First-principles data

β-Ga2O3 (C2/m), P-for-O substitution, S = 1/2 center of charge +2 and roughly C1 symmetry, on the O site coordinated by 3 Ga at 1.91 Å on average / DD-PBE0 on HSE06 geometries (remark: this charge is never the stable one) / net spin on all the Ga atoms: 0.09 electrons / net spin on all the O atoms: 0.32 electrons / net spin on all the P atoms: 0.59 electrons
AuTl2 intermetallic (I4/mcm), at the r2SCAN equilibrium geometry / HSE / product ρλ of resistivity and mean free path (constant mean free path, along a): 14.7 ×10⁻¹⁶ Ω m² / product ρλ of resistivity and mean free path (constant mean free path, along c): 19.5 ×10⁻¹⁶ Ω m² / product ρλ of resistivity and mean free path (constant mean free path, from the conductivity's mean over directions): 16.0 ×10⁻¹⁶ Ω m²
amorphous In-Ga oxide (In:Ga = 1:1), O atom (bonded to 1 In and 2 Ga; 3.14 Å from the defect) at an O vacancy (charge 0; the missing O was bonded to 2 In and 1 Ga; nearest metals In at 1.8 Å, In at 2.3 Å, Ga at 3.0 Å, Ga at 3.1 Å and Ga at 3.3 Å) / r²SCAN (remark: such values missed their lab check; a learned potential made the glass) / quadrupole coupling C_Q of ¹⁷O: 5.43 MHz / field-gradient asymmetry η: 0.86
polar orthorhombic (Pca21) ZrO2 with Ba on 3.12% of the cation sites and compensating vacancies on 1.56% of the O sites, (001) film at -3% biaxial strain, one quasi-random Zr31BaO63 cell, uniform polarization reversal with oxygen crossing the cation planes, through Pbcm / r²SCAN (remark: not checked against measurements) / switching barrier: 100.3 meV per formula unit / energy of the reversed state relative to the start, with the dopants left in place: -0.1 meV per formula unit / spontaneous polarization (half the charge switched along c): 60.7 μC/cm²
Si28B6P4O75 model of BPSG with three B and two P for every 14 Si, reaction P-O + H2O → P-OH + H-O of one molecule with one P-O bond, in the pre-reaction complex at a representative 1.56 Å P–O bond, attacked P coordinated by 4 O, leaving O by 1 P and 1 Si at 151° to the bond / r²SCAN+rVV10 (remark: the glass is a bond-switching model; other bonds change too) / distance from the attacked P to the leaving O: 1.54 Å / distance from the attacked P to the molecule's O: 3.72 Å / distance from the molecule's O to the transferred H: 1.00 Å / distance from the leaving O to the transferred H: 4.01 Å
the gas-phase reaction AlH3(NMe3) → AlH(NMe3) + H2 / transition-state theory on r²SCAN-D4//PBE0-D3(BJ) (remark: not checked against measurements) / log10 of the high-pressure rate constant in s⁻¹ (200 °C): -14.0 / log10 of the high-pressure rate constant in s⁻¹ (300 °C): -9.1 / log10 of the high-pressure rate constant in s⁻¹ (400 °C): -5.7
XeF2 adsorbed on α-cristobalite SiO2(101) with 4.9 single silanols per nm², coverage 0.61 per nm², intact / rev-vdW-DF2//r²SCAN+rVV10 (remark: the same calculation in r2SCAN+rVV10 missed its lab check; at best metastable, as a reacted form is lower in r2SCAN+rVV10) / adsorption energy (negative if bound): -0.52 eV
single gas-phase pair of neutral Fe and Tc atoms, lowest electronic state found, relative to the separated-atom limit / scalar-relativistic ωB97M-V (remark: not checked against measurements) / interaction energy (0.6 Å apart): 988.7 eV / interaction energy (0.7 Å apart): 531.0 eV / interaction energy (0.8 Å apart): 294.6 eV / interaction energy (0.9 Å apart): 169.4 eV / interaction energy (1 Å apart): 99.16 eV / interaction energy (1.1 Å apart): 57.96 eV